First-principles data

Cd₃Hg₂S₂Te₃ [Cm] | DFT-r2SCAN | calculated minimum direct band gap 0.286 eV
NaLiMg₂F₆ [Amm2], +2% biaxial strain in the (100) plane | HSE06@PBE | calculated minimum direct band gap 9.182 eV
A-type yttrium oxide | DFT-HSE06 | calculated minimum direct band gap 6.196 eV [experiment: Y2O3 (cubic, Ia-3): band gap 5.6 eV]
Sc2GaN3 [P-3m1] | GW (G0W0@PBE) | calculated minimum direct band gap 3.016 eV